First-principles data

Calculations on SnCuLiTe3 [P21/m] with PBEsol yield a mean distance from the Li site to its 6 nearest neighbours of 2.992 Å. Calculations on Ni2P2O7 [C2/m] with PBEsol+DMFT yield a largest lasting moment of a d shell in the paramagnet of 1.899 μB and a largest instantaneous moment of a d shell of 1.926 μB. With PBEsol, we obtain for SnGeSeTe [R3m] (+1% biaxial strain in the (10-10) plane) a volume of 26.7 Å³/atom. With HSE06, we obtain for GaZn4Cu5 [P4/mmm] (in the unit cell of Cu5Zn4Sn) a theoretical band gap of 0.00 eV.